Formula, Symmetry, System, Method, Remark, Result
Al, Fm-3m, "Ti replacing Al at the coherent twin interface with (111) twin plane, bulk site taken as the zero of energy", RPBE on rescaled r²SCAN geometries (VASP), not checked against measurements; the reference site may not be converged, "site energy (0.0 Å from the fault's middle, in hexagonal stacking) -0.008 eV; site energy (2.3 Å from the fault's middle, in cubic stacking) 0.085 eV"
InP, F-43m, "Bi replacing P at the coherent twin interface with (111) twin plane, rotation-type twin, net charge 0, vs. the equivalent bulk site", HSE06 on r²SCAN geometries (VASP), not checked against measurements, "site energy (1.3 Å from the fault's middle towards the cation face, in hexagonal stacking) -0.006 eV; site energy (2.1 Å from the fault's middle towards the anion face, in cubic stacking) 0.001 eV"